{"compound": "monoclinic Pd7Pt3 (100)", "space_group": "C2/m", "system": "d_slab = 20.6 Å", "method": "DFT (LDA)", "density of states N(E) averaged over approximately EF ± 0.2 eV [states/eV per atom]": 2.053}
{"compound": "tetragonal AlAgAu2 (110)", "space_group": "P4/mmm", "system": "d_slab = 6.6 Å", "method": "r²SCAN+D3(BJ)", "remark": "doubtful", "density of states N(E) averaged over approximately EF ± 0.2 eV [states/eV per atom]": 0.263}